First-principles data

* TaN (space group P$\bar{6}$m2), structure type WC, [0001] tensile test with a constant 2 GPa equal triaxial tensile prestress, otherwise relaxed, stress and strain zeroed after prestressing: DFT (r2SCAN) (remark: past the first instability in r2SCAN) minimum Ta–N distance at maximum stress among atoms that are neighbors in the unstrained crystal 2.54 Å, longest Ta-N distance at maximum stress among pairs that are neighbours in the undeformed lattice 2.54 Å